DFT (r2SCAN) run on B2 cobalt aluminide (Pm3̄m), (001) in-plane biaxial strain of +1.6%, no out-of-plane cell relaxation finished: mean density of states in a window of roughly ±0.2 eV centred on EF = 0.391 states/eV per atom, average vF = 3.079 10⁵ m/s, unscreened plasma energy averaged over polarisation directions = 3.764 eV, Drude ħω_p (ab-plane component) = 3.816 eV, intraband plasma frequency ωp (E ∥ c) = 3.656 eV, orientationally averaged ρλ figure of merit = 19.32 10⁻¹⁶ Ω m²
DFT (PBE) run on Ni₃Si (trinickel silicide) (Pm3̄m) (remark: doubtful) finished: mean density of states in a window of roughly ±0.2 eV centred on EF = 0.461 states/eV per atom
DFT (r2SCAN) run on Ge₂O (P3̄m1) (remark: doubtful: it relaxed to a cell whose proportions differ from the given one's by over 8%) finished: mean density of states in a window of roughly ±0.2 eV centred on EF = 0.320 states/eV per atom, average vF = 10.29 10⁵ m/s, unscreened plasma energy averaged over polarisation directions = 8.413 eV, Drude ħω_p (ab-plane component) = 9.627 eV, intraband plasma frequency ωp (E ∥ c) = 5.193 eV, orientationally averaged ρλ figure of merit = 8.461 10⁻¹⁶ Ω m²
RPBE run on antiperovskite La₃AlN, keeping the La₃InN lattice finished: mean density of states in a window of roughly ±0.2 eV centred on EF = 0.512 states/eV per atom
DFT (PBE) run on AuAg2Sn (P3m1) finished: mean density of states in a window of roughly ±0.2 eV centred on EF = 0.288 states/eV per atom
DFT (r2SCAN) run on AlB2-type NbB2 (P6/mmm), -1% uniaxial strain along [11-20] finished: mean density of states in a window of roughly ±0.2 eV centred on EF = 0.338 states/eV per atom, average vF = 8.436 10⁵ m/s, unscreened plasma energy averaged over polarisation directions = 8.729 eV, orientationally averaged ρλ figure of merit = 5.978 10⁻¹⁶ Ω m², E_strained − E_unstrained = 1.521 meV/atom, tension-positive uniaxial stress = -5.370 GPa
DFT (r2SCAN) run on LaRuGa (P4/nmm) finished: mean density of states in a window of roughly ±0.2 eV centred on EF = 0.378 states/eV per atom, polycrystalline shear modulus in the Voigt-Reuss-Hill approximation = 26.99 GPa, VRH-averaged elastic modulus E = 70.79 GPa, elastic tensor component C11 = 155.5 GPa, elastic tensor component C12 = 64.78 GPa, elastic tensor component C13 = 26.01 GPa
PBE+D3(BJ) run on face-centered cubic silver, pressure: 5 GPa finished: mean density of states in a window of roughly ±0.2 eV centred on EF = 0.256 states/eV per atom, average vF = 14.41 10⁵ m/s, unscreened plasma energy averaged over polarisation directions = 9.361 eV, orientationally averaged ρλ figure of merit = 8.192 10⁻¹⁶ Ω m²; vs experiment: Ag (Fm-3m) at ambient pressure: plasma energy = 8.88 eV (Drude fit to reflectance)
DFT (r2SCAN) run on ordered Ta₀.₅Nb₀.₅Ru (P4/mmm) finished: mean density of states in a window of roughly ±0.2 eV centred on EF = 0.822 states/eV per atom, average vF = 4.090 10⁵ m/s, unscreened plasma energy averaged over polarisation directions = 5.602 eV, Drude ħω_p (ab-plane component) = 5.774 eV, intraband plasma frequency ωp (E ∥ c) = 5.239 eV, orientationally averaged ρλ figure of merit = 8.271 10⁻¹⁶ Ω m²
DFT-LDA run on RuIr (R3̄m) finished: mean density of states in a window of roughly ±0.2 eV centred on EF = 0.870 states/eV per atom, average vF = 7.214 10⁵ m/s
DFT (PBE) run on Ti₃AlGe (Pm3̄m) finished: mean density of states in a window of roughly ±0.2 eV centred on EF = 0.961 states/eV per atom, polycrystalline shear modulus in the Voigt-Reuss-Hill approximation = 39.23 GPa, VRH-averaged elastic modulus E = 102.8 GPa, elastic tensor component C11 = 254.4 GPa, elastic tensor component C12 = 8.56 GPa, elastic tensor component C44 = 13.61 GPa
PW91 run on LaIrSi₃ (I4mm), +1% equibiaxial strain in (001) finished: mean density of states in a window of roughly ±0.2 eV centred on EF = 0.337 states/eV per atom, E_strained − E_unstrained = 2.484 meV/atom, mean in-plane stress σ∥ (positive = tensile) = 2.021 GPa
DFT (PBEsol) run on D022 NbAl3 (I4/mmm), +2% uniaxial strain along [110] finished: mean density of states in a window of roughly ±0.2 eV centred on EF = 0.134 states/eV per atom, unscreened plasma energy averaged over polarisation directions = 1.604 eV, orientationally averaged ρλ figure of merit = 70.38 10⁻¹⁶ Ω m², E_strained − E_unstrained = 5.750 meV/atom, tension-positive uniaxial stress = 5.724 GPa
AM05 run on Ta3Mo (P4/mmm) finished: mean density of states in a window of roughly ±0.2 eV centred on EF = 1.085 states/eV per atom, average vF = 5.567 10⁵ m/s
DFT-LDA run on CrPb2 (P6222) finished: mean density of states in a window of roughly ±0.2 eV centred on EF = 0.680 states/eV per atom, spin polarisation near the Fermi level = -6.82 %, maximum atom-resolved spin moment = 3.834 Bohr magnetons
DFT (PBEsol) run on LuLi (Pm3̄m) finished: mean density of states in a window of roughly ±0.2 eV centred on EF = 1.018 states/eV per atom, average vF = 3.187 10⁵ m/s, polycrystalline shear modulus in the Voigt-Reuss-Hill approximation = 22.74 GPa, VRH-averaged elastic modulus E = 56.08 GPa, elastic tensor component C11 = 52.90 GPa, elastic tensor component C12 = 26.09 GPa
DFT (PBE) run on sudburyite (palladium antimonide) (P6₃/mmc) finished: mean density of states in a window of roughly ±0.2 eV centred on EF = 0.476 states/eV per atom, average vF = 7.649 10⁵ m/s
DFT-LDA run on ZnLa (Pm-3m), on the lattice of MgLa finished: mean density of states in a window of roughly ±0.2 eV centred on EF = 1.141 states/eV per atom, average vF = 3.557 10⁵ m/s, unscreened plasma energy averaged over polarisation directions = 4.319 eV, orientationally averaged ρλ figure of merit = 12.67 10⁻¹⁶ Ω m²
DFT (r2SCAN) run on Al2Cu (P-3m1) finished: mean density of states in a window of roughly ±0.2 eV centred on EF = 0.249 states/eV per atom, average vF = 9.779 10⁵ m/s
MS2 run on CsCl-type LiHg (Pm-3m) finished: mean density of states in a window of roughly ±0.2 eV centred on EF = 0.290 states/eV per atom, average vF = 12.08 10⁵ m/s
DFT-LDA run on γ-Cu₃Sn finished: mean density of states in a window of roughly ±0.2 eV centred on EF = 0.213 states/eV per atom, average vF = 12.35 10⁵ m/s
DFT-LDA run on TaMoN₂ (P6̄m2) finished: mean density of states in a window of roughly ±0.2 eV centred on EF = 0.425 states/eV per atom, average vF = 5.076 10⁵ m/s
DFT (PBEsol) run on TaNiSi (F4̄3m), keeping the HfNiSi lattice finished: mean density of states in a window of roughly ±0.2 eV centred on EF = 0.785 states/eV per atom, average vF = 3.640 10⁵ m/s, maximum atom-resolved spin moment = 0.000 Bohr magnetons
rev-vdW-DF2 run on ZrGeSb (P4/nmm) finished: mean density of states in a window of roughly ±0.2 eV centred on EF = 0.354 states/eV per atom
DFT (r2SCAN) run on cubic zirconium carbide finished: mean density of states in a window of roughly ±0.2 eV centred on EF = 0.134 states/eV per atom, polycrystalline shear modulus in the Voigt-Reuss-Hill approximation = 172.4 GPa, VRH-averaged elastic modulus E = 414.1 GPa, elastic tensor component C11 = 474.3 GPa, elastic tensor component C12 = 109.1 GPa, elastic tensor component C44 = 165.9 GPa; vs experiment: shear modulus = 172 GPa (single crystal, 298 K, carbon-deficient, C/Zr 0.89-0.94), Young's modulus = 400 GPa (B1), C11 = 472 GPa (rock salt, single crystal), C12 = 98.7 GPa (single crystal, 298 K, carbon-deficient, ZrC0.89 to ZrC0.94), C44 = 159.3 GPa (rock salt, single crystal)
DFT (PBEsol) run on delta-tungsten mononitride (P6̄m2) finished: mean density of states in a window of roughly ±0.2 eV centred on EF = 0.494 states/eV per atom, average vF = 7.260 10⁵ m/s, polycrystalline shear modulus in the Voigt-Reuss-Hill approximation = 180.7 GPa, VRH-averaged elastic modulus E = 472.5 GPa, elastic tensor component C11 = 688.9 GPa, elastic tensor component C12 = 213.1 GPa; vs experiment: WN (phase not stated): Young's modulus = 390 GPa (single crystal)
DFT (PBE) run on hexagonal close-packed yttrium, pressure: 2 GPa finished: mean density of states in a window of roughly ±0.2 eV centred on EF = 1.950 states/eV per atom, average vF = 2.582 10⁵ m/s
DFT (r2SCAN) run on PdAgSnSb (P3m1) finished: mean density of states in a window of roughly ±0.2 eV centred on EF = 0.380 states/eV per atom, average vF = 8.605 10⁵ m/s, polycrystalline shear modulus in the Voigt-Reuss-Hill approximation = 23.03 GPa, VRH-averaged elastic modulus E = 62.92 GPa, elastic tensor component C11 = 107.9 GPa, elastic tensor component C12 = 76.80 GPa
PBE+SOC run on rocksalt hafnium carbide (Fm3̄m), pressure: 4 GPa finished: mean density of states in a window of roughly ±0.2 eV centred on EF = 0.132 states/eV per atom
SCAN run on bcc tantalum finished: mean density of states in a window of roughly ±0.2 eV centred on EF = 1.293 states/eV per atom, average vF = 6.257 10⁵ m/s
WC+SOC run on CaPt₅ (P6/mmm) finished: mean density of states in a window of roughly ±0.2 eV centred on EF = 0.594 states/eV per atom
DFT (PBEsol) run on LaCdGe (P6₃/mmc), keeping the LaAuGe lattice finished: mean density of states in a window of roughly ±0.2 eV centred on EF = 0.747 states/eV per atom, unscreened plasma energy averaged over polarisation directions = 3.408 eV, Drude ħω_p (ab-plane component) = 3.128 eV, intraband plasma frequency ωp (E ∥ c) = 3.909 eV, orientationally averaged ρλ figure of merit = 16.28 10⁻¹⁶ Ω m², product of resistivity and electron mean free path in the ab plane = 20.56 10⁻¹⁶ Ω m²